Simulation summary

molybdenum niobium rhenium sulfide (Mo2NbReS8), sheet by r2SCAN meta-GGA (remark: doubtful: it includes the strain energy of another functional's geometry) → alloy formation energy referenced to the corresponding MoReS4 and MoNbS4 sheets -128.7 meV/atom